DFT (r2SCAN) run on Lu5Si3C (space group P63/mcm), (11-22) surface finished: surface energy = 1.35 J/m2
DFT (r2SCAN) run on (201) tetragonal Ir-Ga compound IrGa3 surface (space group No. 86) (remark: perhaps lowered by a distortion) finished: surface energy = 0.87 J/m2
DFT (r2SCAN) run on orthorhombic MgVO3 (magnesium vanadium oxide) (space group No. 63), (111) surface finished: surface energy = 0.83 J/m2
DFT (r2SCAN) run on CaRh2Ge2 (space group I4/mmm), (105) surface finished: surface energy = 1.22 J/m2
r2SCAN+rVV10 run on (311) cubic ordered In0.875Al0.125P surface (space group No. 216) finished: surface energy = 1.07 J/m2
r2SCAN+rVV10 run on monoclinic La2O2(O2) (space group No. 12), (001) surface finished: surface energy = 0.99 J/m2
r2SCAN+rVV10 run on tetragonal LaPd2Sb2 (lanthanum palladium antimonide) (space group No. 129), (112) surface finished: surface energy = 0.96 J/m2
DFT (r2SCAN) run on cubic Y4AlSe3 (yttrium aluminum selenide) (space group No. 221), (100) surface finished: surface energy = 0.67 J/m2
DFT (r2SCAN) run on orthorhombic thorium digermanide (ThGe2) (space group No. 65), (100) surface finished: surface energy = 1.10 J/m2
DFT (r2SCAN) run on Hf8C2N3 (space group C2/m), (001) surface finished: surface energy = 2.33 J/m2
DFT (r2SCAN) run on (011) orthorhombic CuPS surface (space group No. 62) finished: surface energy = 0.47 J/m2
DFT (r2SCAN) run on hexagonal CaGa2P2 (calcium gallium phosphide) (space group No. 194), (21-30) surface finished: surface energy = 0.93 J/m2